Computed values

The (010) surface plane of orthorhombic ordered CdS$_{0.6}$Se$_{0.4}$ (#44) (d$_{slab}$ = 10.5 Å) was studied in hybrid DFT (HSE06), where its calculated VBM–CBM gap equals 2.31 eV. Within hybrid DFT (HSE06), the (010) surface plane of monoclinic CsVCl$_{6}$ (#12) (d$_{slab}$ = 10.3 Å) is found to have a calculated VBM–CBM gap of 1.91 eV. Within PBEsol+DMFT, a (110) film of MnRhTe (about 11 Å thick (on the ordered crystal's own axes), with Ni for the outermost Mn) is found to have a calculated VBM–CBM gap of 0.00 eV. Within HISS, a (110)-oriented slab of WRu$_{2}$Si (around 8 Å in thickness, indices relative to the ordered structure's axes) is found to have a calculated VBM–CBM gap of 0.00 eV. Within r²SCAN+SOC, the (001) surface plane of monoclinic Ca$_{8}$Mg$_{2}$Rh (#12) (d$_{slab}$ = 6.7 Å) is found to have a calculated VBM–CBM gap of 0.00 eV. cubic Ti$_{8}$Mo$_{4}$Ni$_{3}$Rh (#221) was studied in DFT (r2SCAN), where its calculated VBM–CBM gap equals 0.00 eV. Within hybrid DFT (HSE06), the (11-20) surface plane of rhombohedral KRhSe$_{2}$ (#166) (d$_{slab}$ = 9.6 Å) is found to have a calculated VBM–CBM gap of 0.88 eV. Within hybrid DFT (HSE06), the (010) surface plane of monoclinic Sr$_{4}$Ca$_{3}$Au$_{2}$ (#12) (d$_{slab}$ = 6.2 Å) is found to have a calculated VBM–CBM gap of 0.00 eV.